Calculated properties

crystal & case & theory & result \\
\hline
the second intermediate in the aqueous cleavage of the Zr-O bond of Zr(OSiH3)2(OH)-OSiH3 (a cluster model of a silicate of Zr) by H3PO4 & 3 further explicit waters, etchant at 1 mol/L, a path on which the metal first binds the new group; at this point: with the bond whole and a new group other than water on the metal & ωB97M-V/SMD//B3LYP-D4 & Wiberg bond order (WBO) of the zirconium–oxygen bond to the leaving group 0.31; charge of the central Zr in Knizia's intrinsic atomic orbital scheme 1.76 e; intrinsic atomic orbital (IAO) charge of the departing oxygen -0.86 e \\
second intermediate in the aqueous cleavage of the Zr-O bond of Zr(OSiH3)2(OH)-OSiH3 (a cluster model of a silicate of Zr) by HF & 3 further explicit waters, etchant at 1 mol/L, a path on which the metal first binds the new group; at this point: with the bond whole and a new group other than water on the metal & ωB97M-V/SMD//B3LYP-D4 & Wiberg bond order (WBO) of the zirconium–oxygen bond to the leaving group 0.27; charge of the central Zr in Knizia's intrinsic atomic orbital scheme 1.73 e; intrinsic atomic orbital (IAO) charge of the departing oxygen -0.85 e; Zr-F Wiberg bond order (new bond) 0.56 \\
the first intermediate in the aqueous cleavage of the Zr-O bond of ZrF3-OSi(OH)3 (a cluster model of a silicate of Zr) by HCl & 3 further explicit waters, etchant at 1 mol/L, its parts already together, a path on which the metal first binds the new group; at this point: with the bond whole and a new group other than water on the metal & ωB97M-V/SMD//B3LYP-D4 & Wiberg bond order (WBO) of the zirconium–oxygen bond to the leaving group 0.73; charge of the central Zr in Knizia's intrinsic atomic orbital scheme 1.75 e; intrinsic atomic orbital (IAO) charge of the departing oxygen -0.95 e; Zr-Cl Wiberg bond order (new bond) 0.63 \\
INT2 for Zr–O cleavage by HF in the ZrO2 cluster model Zr(OH)3-OZr(OH)3 in aqueous solution & 1 further explicit water, etchant at 1 mol/L, a path on which the metal first binds the new group; at this point: with the bond whole and a new group other than water on the metal & ωB97M-V/SMD//B3LYP-D4 & Wiberg bond order (WBO) of the zirconium–oxygen bond to the leaving group 0.43; charge of the central Zr in Knizia's intrinsic atomic orbital scheme 1.84 e; intrinsic atomic orbital (IAO) charge of the departing oxygen -0.83 e; Zr-F Wiberg bond order (new bond) 0.66 \\